DFT results

Calculations on RbLi2BiBr3Cl3 [P1] with r2SCAN+D4 (remark: doubtful: it includes the strain energy of another functional's geometry) yield a mixing enthalpy with respect to R-3 RbLi2BiCl6 and R-3 RbLi2BiBr6 of -1.345 meV atom⁻¹.